First-principles data

With hybrid DFT (HSE06), we obtain for the (010) surface of Ti3Mo5 (space group C2/m) (11.2 Å film) a computed band gap of 0.00 eV.
With DFT (PBEsol), we obtain for a neutral vacancy on the S sublattice (6-fold site) in rhombohedral silver indium sulfide AgInS2 (space group R3m) (28-site supercell, all Δμ = 0 relative to the elemental phases) a formation energy of 1.49 eV.